{"formula": "hydroxylated (001) surface of monoclinic HfO2 with 7.6 bridging OH groups per nm²", "case": "N atom (in C3H8HfN; bonded to 2 C and Hf) of the adsorbed product of the step O-H* + (O)2Hf(NEtMe)2* → (O)3Hf(NEtMe)* + HNEtMe (earlier: Hf(NEtMe)4 binds at O-H and loses NEtMe as HNEtMe, then the grafted group loses NEtMe as HNEtMe to another O-H), θ = 0.95 nm⁻²", "xc": "r²SCAN+rVV10", "remark": "the product may have lower forms", "nitrogen–carbon bond length [Å]": 1.45, "nitrogen–hafnium bond length [Å]": 2.03, "vertical offset Δz from the highest non-H atom of the pre-adsorption surface [Å]": 2.8}